Calculated properties

crystal; symmetry; case; theory; remark; result
GaAlNAs(110) slab; P2221; film 10.7 angstroms in thickness; DFT-r2SCAN; -; E_vac − E_CBM 4.6 eV
L-Mg2NF; -; point defect As_N, 1 out of 10; DFT-HSE06; -; "unit cell dimension a 4.252 angstrom; lattice constant c 10.30 angstrom; average distance from the dopant site to its 6 nearest neighbors 2.439 angstrom; relative change in volume per atom 6.481 %"
RuNiGeSi; P21; -; SevenNet-0 (machine-learned potential); -; lowest zone-center optical phonon frequency (negative if imaginary) 81.55 cm-1
Cs4MgAs2; R-3m; -; WC; -; calculated energy band gap 0.5 eV
Co3NiSi2; Pmn21; point defect Co_Si^{×} (next to 7 Co and 3 Ni), 24-atom supercell; DFT-PBEsol; -; "density of electronic states g(E) within roughly 0.4 eV on either side of the Fermi level 0.866 states/eV per atom; spin polarisation of the electronic states near the Fermi level -29.40 %; net magnetic moment of the simulation cell (spin only) 10.47 μB; max. atomic spin moment ms 1.874 μB"
Cs2AgFeCl6; Fm-3m; (110) surface, 10.7 Å film; MACE-MPA-0 (machine-learned potential); not the ground state; E_surf 0.1 J/m²
FePt3Ga(001) slab; C2/c; film 6.6 angstroms in thickness; DFT-HSE06; -; net spin moment 0.8 μB per atom
GeSi3C3Sn(010) slab; Amm2; film 17.2 angstroms in thickness; HISS; -; work function 5.1 eV
Ba2Cu2O3; -; (100) film, about 13 Å thick (on the ordered crystal's own axes); DFT (LDA); -; ionization potential (IP) 3.7 eV
CoPt3(110) slab; Pmmm; film 8.8 angstroms in thickness; PBEsol+DMFT; -; "largest long-lived d-shell local moment in the paramagnetic state 1.746 μB; instantaneous d-shell moment (maximum over sites) 1.996 μB"
YCuP(11-20) slab; P-6m2; film 5.8 angstroms in thickness; PET-OMat-S (machine-learned potential); -; E_surf 1.4 J/m²
Ga3Al2P2Sb3; R3m; -; vdW-DF2; doubtful: it includes the strain energy of another functional's geometry; E_form -0.3 eV per atom